Computed values

We ran optB88-vdW//rev-vdW-DF2 on an adlayer of NH2 on Al/Cu-terminated θ-CuAl2(101) (1.41 nm² cell) (remark: not checked against measurements) and found that its mean formation energy per adsorbate (0.7 per nm², against NH3(g) and H2(g)) is -0.99 eV and its mean formation energy per adsorbate (7.1 per nm², against NH3(g) and H2(g)) is -0.83 eV.

We ran RPBE//rev-vdW-DF2 on an adlayer of Me-amd on Al/Cu-terminated η2-CuAl(001) (axes b < c < a) (1.48 nm² cell, Me-amd: N,N'-dimethylacetamidinate) (remark: not checked against measurements) and found that its mean formation energy per adsorbate (0.7 per nm², against CH4(g), NH3(g) and H2(g)) is 3.92 eV, its mean formation energy per adsorbate (1.4 per nm², against CH4(g), NH3(g) and H2(g)) is 4.11 eV, its mean formation energy per adsorbate (2.0 per nm², against CH4(g), NH3(g) and H2(g)) is 4.15 eV, its mean formation energy per adsorbate (2.7 per nm², against CH4(g), NH3(g) and H2(g)) is 4.29 eV and its mean formation energy per adsorbate (3.4 per nm², against CH4(g), NH3(g) and H2(g)) is 4.82 eV.

When atomic I overlayer on the Al-Ru co-terminated (110) face of RuAl (cell cross-section 1.01 nm^2) is calculated with RPBE//rev-vdW-DF2 (remark: not checked against measurements), the mean formation energy per adsorbate (6.9 per nm², against I2(g)) is -1.22 eV, the mean formation energy per adsorbate (7.9 per nm², against I2(g)) is -1.05 eV and the mean formation energy per adsorbate (8.9 per nm², against I2(g)) is -0.72 eV.

When atomic carbon overlayer on the rhodium (100) surface (cell cross-section 1.16 nm^2) is calculated with RPBE//rev-vdW-DF2 (remark: the surface itself rearranges), the mean formation energy per adsorbate (15.5 per nm², against CH4(g) and H2(g)) is 1.82 eV.

When phosphorus adatom layer on the aluminum-terminated NiAl(100) surface (cell cross-section 1.0 nm^2) is calculated with RPBE//rev-vdW-DF2 (remark: not checked against measurements; at best metastable in rev-vdW-DF2), the mean formation energy per adsorbate (16.1 per nm², against PH3(g) and H2(g)) is -0.12 eV.

When Ti$_5$Si$_3$(0001) slab with Si/Ti termination and a SiCl adsorbate layer (cell cross-section 1.44 nm^2) is calculated with rev-vdW-DF2 (remark: not checked against measurements; at best metastable in rev-vdW-DF2; lies above a mixture of thinner and denser layers in rev-vdW-DF2; the program warned about an electronic state), the mean formation energy per adsorbate (6.3 per nm², against SiH4(g), HCl(g) and H2(g)) is -1.49 eV.